Simulation summary

Calculations on zircon-type GdVO4 (transition: Néel) with r2SCAN+U linear response yield a mean-field Néel temperature by linear response of 2.0 K, a Curie-Weiss temperature by linear response of -2 K, a magnon bandwidth by linear response of 0.000 meV and a magnon speed by linear response of 0.10 km/s.
With r2SCAN linear response, we obtain for VMnB3 [Cmcm] (transition: Néel) a mean-field Néel temperature by linear response of 1149 K, a Curie-Weiss temperature by linear response of 1029 K, a magnon bandwidth by linear response of 383 meV and a magnon speed by linear response of 18.3 km/s.